Calculated properties

r²SCAN predicts that a (213̄0)-oriented surface of Zr₂PtAl₃ (P6₃/mmc) has a surface formation energy of 1.9 J/m^2. r²SCAN gives a (011̄1)-oriented surface of Cr₅Si (P3̄m1) a work function Φ of 3.9 eV.